{"compound": "thermal ALD of TiSi2 on Si/Ti-terminated C54-TiSi2(131) (axes a < b < c) from TiCpCl3, then Si3H8", "system": "doses: 10 Pa for 2 s then 100 Pa for 10 s, with 5 s purges", "method": "a mean-field microkinetic model on RPBE//rev-vdW-DF2 (worse than guessing on published processes)", "remark": "this model missed its lab check; the model has no sink for the precursor's carbon, so any that stays limits growth; saturation is unsure, as dense layers rebuild the surface; no growth of TiSi2, with solid C favoured; that may be false, as this functional puts deposition too far uphill", "net Si loading per cycle at T = 300 °C [atoms/nm²]": 0.00, "net Ti loading per cycle at T = 300 °C [atoms/nm²]": 0.00, "net Si loading per cycle at T = 400 °C [atoms/nm²]": 0.00, "net Ti loading per cycle at T = 400 °C [atoms/nm²]": 0.00}